LAK on r2SCAN geometries predicts that an O atom (bonded to 2 In and 2 Zn; 3.59 Å from the defect) at interstitial H (charge -1; as a hydroxyl; nearest metals Zn at 2.3 Å, Zn at 2.5 Å, In at 2.6 Å, In at 2.6 Å and Ga at 3.0 Å) in amorphous InGaZnO<sub>4</sub> cooled from the melt at 3 K/ps (remark: such values missed their lab check; a learned potential made the glass; it may ionize in a larger cell; metals trap two of the electrons, and in HSE06 such forms are almost never as stable as charge +1) has a ¹⁷O quadrupole coupling C_Q (eQV_zz/h) of -2.97 MHz. r2SCAN+rVV10 predicts that MoOCl<sub>4</sub> on unpassivated TiN(100) (intact molecule, surface coverage 0.86 nm^-2) (remark: partly dissociated, with a bond stretched by over 18%) has a shortest adsorbate–surface Cl–Ti distance of 2.42 Å, a shortest adsorbate–surface Mo–N distance of 2.21 Å, a shortest adsorbate–surface O–Ti distance of 1.75 Å, a largest change in Mo-O bond length on adsorption of 0.352 Å and a largest change in Mo-Cl bond length on adsorption of 0.206 Å. HSE06-D3(BJ)//r2SCAN+rVV10 predicts that the reaction O-H* + SiH3(NiPr2) → O-SiH3* + HNiPr2 (first ligand exchange) on hydroxylated wurtzite ZnO(0001) surface with a bridging OH density of 5.6 nm⁻² (slab model with a 1.08 nm² lateral cell) (remark: not checked against measurements; other bonds change too; the polar slab has an unscreened field) has a ΔE<sub>ads</sub> before reaction (negative if bound) of -1.58 eV. ωB97X-D3(BJ) predicts that gaseous Mo(CO)3⁺ (doublet, cation of: tricarbonylmolybdenum) has a Hirshfeld partial charge on molybdenum of 0.77 e, a lowest CO ligand charge (Hirshfeld) of 0.05 e, a most positive stockholder (Hirshfeld) charge on a single carbon monoxide ligand of 0.09 e, a Hirshfeld atomic spin population of molybdenum of 0.78, a minimum Hirshfeld spin population on a single CO ligand of 0.05 and a max Hirshfeld ρ<sub>spin</sub> on one CO ligand of 0.08. harmonic transition-state theory on optB88-vdW//rev-vdW-DF2 predicts that the surface reaction HCOOH(ads) + Cl(ads) → HCOO(ads) + HCl(ads) on Co(0001) (remark: the same calculation in rev-vdW-DF2 missed its lab check on barriers) has a log10 of the forward rate coefficient in s⁻¹ per surface site at 200 °C, for unit coverages of the reactants of 5.5, a log10 of the forward rate coefficient in s⁻¹ per surface site at 300 °C, for unit coverages of the reactants of 7.2, a log10 of the forward rate coefficient in s⁻¹ per surface site at 400 °C, for unit coverages of the reactants of 8.3 and a log10(k<sub>rev</sub>/s⁻¹) at 300 °C, per site at unit coverages of 13.1. PBEsol ΔSCF on r2SCAN+rVV10 geometries predicts that a Cl atom (in Cl3Hf; bonded to Hf; Cl-Hf 2.29 Å) of the adsorbed product of the step HfCl4 → HfCl3* + Cl* on clean Ge(100)-p(2×2) with buckled dimers (at a coverage of 0.78/nm²) (remark: not checked against measurements; the product may have lower forms; less sure, as electrons probably drifted into a level that the hole pulls down) has a Cl 2p3/2 binding energy shift relative to Cl bonded to Hf in gas-phase HfCl<sub>4</sub> of -2.19 eV. ωB97M-V//ωB97X-D3(BJ) predicts that the ionizing collision of an electron with a free NbO(OH) molecule producing Nb(OH) + O⁺ + 2e (remark: not checked against measurements) has a thermochemical threshold at 0 K of 21.16 eV. r2SCAN-D4//ωB97X-D3(BJ) predicts that the gas-phase dissociation Zr(NHMe)4 → Zr(NHMe)3 + NHMe (remark: not checked against measurements) has a bond cleavage energy at 0 K of 3.66 eV. LAK on r2SCAN geometries gives an In atom (bonded to 5 O; to 6 O without the defect; 2.55 Å from the defect) at an O vacancy holding one H (charge -1; as H on metal; the missing O was bonded to 3 In and 1 Ga; nearest metals Ga at 2.3 Å, In at 2.3 Å, In at 2.4 Å, In at 2.5 Å and Zn at 3.1 Å) in amorphous In-Ga-Zn-O (In:Ga:Zn = 1:2:1) (remark: such values missed their lab check, which had only other elements; a learned potential made the glass; it may ionize in a larger cell; metals trap two of the electrons, and in HSE06 such forms are almost never as stable as charge +1; includes a lasting rearrangement of the glass) a nuclear quadrupole interaction constant C_Q(¹¹⁵In) of 160 MHz. detailed balance with unit sticking on RPBE//rev-vdW-DF2 gives SiCl<sub>2</sub>_ads on molybdenum (111) (remark: the same calculation in rev-vdW-DF2 missed its lab check on binding energies; some starts fell apart, so it may be short-lived) a log10(k<sub>des</sub>/s⁻¹) at 200 °C of -10.2, a log10(k<sub>des</sub>/s⁻¹) at 300 °C of -5.5 and a log10(k<sub>des</sub>/s⁻¹) at 400 °C of -2.3. r2SCAN-D4//ωB97X-D3(BJ) gives the gas-phase dissociation Sc(vinyl)Cl2 → Sc(vinyl)Cl + Cl (remark: not checked against measurements) a bond cleavage energy at 0 K of 5.34 eV. ωB97X-D3(BJ) gives the gas-phase reaction Hf(CH3O)(MeCp)2(CH3) + C6H5OH → Hf(OC6H5)(CH3O)(MeCp)(CH3) + MeCpH (second reactant: a molecular model of a phenolic hydroxyl; surface modeled: an oxidised carbon mask, or a resist; MeCpH: 1-methylcyclopentadiene) a Hf-O distance (new bond, first product) of 1.97 Å, a MBO of the newly formed Hf–O bond in product 1 of 0.94, a partial atomic charge (Hirshfeld) on Hf in product 1 of 0.69 e, a r(H–C) for the bond formed in the second product of 1.11 Å and a MBO of the newly formed H–C bond in product 2 of 0.92. B2GP-PLYP-D3(BJ)//ωB97X-D3(BJ) predicts that gaseous SiCl3(NEt2) (name: trichloro(diethylamino)silane) (remark: not checked against measurements) has a VIE of 8.89 eV, an AIE of 8.36 eV, an adiabatic electron affinity (AEA) of 0.14 eV and a VDE (anion) of 2.29 eV. harmonic transition-state theory on RPBE//rev-vdW-DF2 gives the reaction CH3CNHCH2* → CH3CNHCH* + H* on Ru(0001) a log10 k<sub>fwd</sub> (s⁻¹) at 200 °C of 12.2, a log10 k<sub>fwd</sub> (s⁻¹) at 300 °C of 12.5, a log10 k<sub>fwd</sub> (s⁻¹) at 400 °C of 12.8 and a log10(k<sub>rev</sub>/s⁻¹) at 300 °C, per site at unit coverages of 7.6. DFT (r2SCAN) gives oxygen vacancy near the HfO<sub>2</sub>/Si(001) interface (depth 0.3 Å in a-HfO<sub>2</sub> from interface 1, top Si(001) face/HfO<sub>2</sub>, site bound to 2 Si and 1 Hf) (remark: one site in one model; one charge is only metastable; a lower structure may be missing; the same calculation in HSE06 missed its lab check) a (+2/+1) charge transition level above the Si VBM of -0.17 eV. transition-state theory on rev-vdW-DF2//r2SCAN+rVV10 gives (dimethylamino)trimethylsilane adsorbed on bare CoSi2(111), ending in a Si-Co-Si trilayer (1.10 nm² cell) (remark: not checked against measurements) an Arrhenius desorption activation energy of the intact molecule at 250 °C of 0.79 eV, a 150 °C rate constant for desorption as the intact molecule, as log10(k/s⁻¹) of 9.7, a 250 °C rate constant for desorption as the intact molecule, as log10(k/s⁻¹) of 11.5 and a 350 °C rate constant for desorption as the intact molecule, as log10(k/s⁻¹) of 12.7. HSE06 on r2SCAN+rVV10 geometries predicts that Hf-substituted wurtzite Al<sub>0.75</sub>Sc<sub>0.25</sub>N (cation-site fraction 12.5%) with compensating cation vacancies (cation-site fraction 4.17%) (zero stress, one Al<sub>28</sub>Sc<sub>12</sub>Hf<sub>6</sub>N<sub>48</sub> SQS supercell, best unconstrained minimum-energy path found for switching 48 f.u.) (remark: not checked against measurements) has a ferroelectric switching barrier of 35.2 meV per formula unit. CCSD(T)//ωB97X-D3(BJ) predicts that the gas-phase dissociative ionization e⁻ + Mo(CO)(NH3) → Mo(CO)⁺ + NH3 + 2 e⁻ (remark: not checked against measurements) has a thermochemical threshold at 0 K of 7.47 eV. ωB97M-V//ωB97X-D3(BJ) predicts that gaseous GaCl3(PH3) (name: trichloro(phosphine)gallium) (remark: not checked against measurements) has a VIE of 10.93 eV, an adiabatic EA (anion relaxes to weakly associated fragments) of 1.45 eV and a vertical photodetachment energy of the anion (loosely associated fragments) of 3.38 eV. hybrid DFT (HSE06) gives the complex formed by N in an interstitial position and a substitutional F impurity at the C site (N<sub>i</sub>–F<sub>C</sub>) in 4H-silicon carbide (4H polytype, charge +1, spin 1/2, on the hexagonal site of C, about Cs symmetry, nucleus: C with 4 Si at 1.87 to 1.90 Å, 2.53 Å from the atom with the most spin) (remark: a lower, rearranged state exists) a smallest-magnitude principal value of the ¹³C hyperfine tensor of 22.8 MHz, a ¹³C hyperfine tensor eigenvalue with the second-largest absolute value of 23.0 MHz, a largest-magnitude principal component of the carbon-13 HFC tensor of 51.5 MHz and a core-polarization contribution to the ¹³C isotropic hyperfine coupling constant of -9.76 MHz. ωB97X-D3(BJ) gives gaseous Mo(CO)4(CNMe) (name: tetracarbonyl(methyl isocyanide)molybdenum) a zero-point vibrational energy (ZPVE) of 2.214 eV. r2SCAN+rVV10 predicts that the reaction Mn* + Cl* + CH4(g) → Mn(CH3)* + HCl(g) at a top Mn atom (originally bonded to 5 Cl) on (10-14) MnCl<sub>2</sub> (periodic surface cell, 1.58 nm² in area) (remark: not checked against measurements) has a reaction energy of ligand uptake of 2.71 eV. B2GP-PLYP-D3(BJ)//ωB97X-D3(BJ) gives the ionizing collision of an electron with a free Ta(GeH<sub>3</sub>)Cl<sub>4</sub> molecule producing Ta(GeH<sub>3</sub>)Cl<sub>3</sub> + Cl⁺ + 2e (remark: not checked against measurements) a thermochemical threshold at 0 K of 16.85 eV. PBEsol on r2SCAN geometries gives Al interstitial in a-Ta<sub>2</sub>N (largest-void insertion with ionic relaxation, mean of the per-site values) (remark: the same calculation in r2SCAN missed its lab check; a learned potential made the glass; a lower path may be missing; other atoms move most in some hops; the glass settled further at some sites; single hops understate the barrier to diffusion) an energy barrier of the most facile single hop of 1.98 eV and a solution energy at the transition state of the lowest-barrier hop (bulk Al reference) of 1.88 eV. DD-r2SCAN + one-dimensional multiphonon theory with HSE06 coupling gives a substitutional Ge impurity at the Si site (Ge<sub>Si</sub>) in alpha-quartz silica in #154 (total magnetization (μB): 0 for q = 0, 1 for q = -1) (remark: the same atoms are lower as another defect; one vibration describes it poorly; from an extrapolated curve; such values missed their lab check badly, and real capture can be far faster) a direct multiphonon electron capture cross-section at room temperature, charge state 0 of 3.9e-17 cm². DD-RSH-CAM gives a substitutional Sn impurity at the Te site (Sn<sub>Te</sub>) in 2H-molybdenum ditelluride (remark: a charge may not be stable) an acceptor ionization energy (0/-) of 0.67 eV, an acceptor level (0/-) below E<sub>c</sub> of 0.47 eV, a double acceptor level (-/2-) above E<sub>v</sub> of 0.88 eV and a double acceptor level (-/2-) below E<sub>c</sub> of 0.26 eV. r2SCAN+rVV10 gives the band of the C-H stretch of CH2 bonded to C and N (the 2nd highest in wavenumber of 3 such; 3 modes per cell) at the reacting site after the step Hf(NEtMe)4 → Hf(NEtMe)3* + NEtMe* on β-Si<sub>3</sub>N<sub>4</sub>(0001) with no adsorbed species (computational cell 1.5 nm² in area) (remark: such values missed their lab check in r2SCAN+rVV10; the product may have lower forms) an ω<sub>harm</sub> (intensity-weighted mean) of 3013 cm-1, an anharmonic wavenumber ν̃_anh (Morse approximation) of 2880 cm-1 and a harmonic wavenumber with deuterium substituted for hydrogen of 2203 cm-1. DFT (r2SCAN) gives hafnium oxide in #14 (monoclinic baddeleyite phase, a < b < c, β = 100°, sheared on the (110) plane in the [00-1] direction, other stresses relaxed to zero) a shear component of the Cauchy stress at an imposed shear strain of 12.2% of 8.42 GPa. detailed balance with unit sticking on r2SCAN+rVV10//rev-vdW-DF2 gives Al(C<sub>2</sub>H<sub>5</sub>)<sub>2</sub>(CH<sub>3</sub>O) surface species on an Al<sub>3</sub>Ta(110) slab with aluminum termination (remark: the same calculation in rev-vdW-DF2 missed its lab check on binding energies; some starts fell apart, so it may be short-lived) a log10(k<sub>des</sub>/s⁻¹) at 200 °C of -5.6, a log10(k<sub>des</sub>/s⁻¹) at 300 °C of -1.3 and a log10(k<sub>des</sub>/s⁻¹) at 400 °C of 1.6. r2SCAN+rVV10 predicts that MoCl5 adsorbed on a full inhibitor layer of 1,3-diisopropylimidazol-2-ylidene (bound by IiPr → C9H15N2* + ½ H2; 1.3 per nm²) on bare tungsten(110) (1.48 nm² of surface per supercell) (remark: not checked against measurements; the inhibitors move aside, over an unknown barrier) has an adsorption energy for molecular (undissociated) adsorption, negative if favorable of -6.12 eV. ωB97M-V//ωB97X-D3(BJ) gives gaseous Ru(EtCp)Et(CO)2 (name: dicarbonyl(ethyl)(ethylcyclopentadienyl)ruthenium) a weight of C-centered 2p orbitals in the relaxed anion's excess-electron orbital of 45 %, a weight of Ru-centered 4d orbitals in the relaxed anion's excess-electron orbital of 26 %, a weight of O-centered 2p orbitals in the relaxed anion's excess-electron orbital of 16 %, a weight of C-centered 2s orbitals in the relaxed anion's excess-electron orbital of 8 %, an excess-electron orbital weight outside the occupied free-atom shells (relaxed anion) of 5 % and a root-mean-square (RMS) radius of the orbital occupied by the extra electron in the geometry-optimized anion of 2.1 Å. rev-vdW-DF2 gives OSiO surface species on a Mo<sub>3</sub>Si(110) slab with silicon termination (remark: this method missed its lab check) a formation energy (gas-phase references: H<sub>2</sub>O, SiH<sub>4</sub>, H<sub>2</sub>) of -2.56 eV.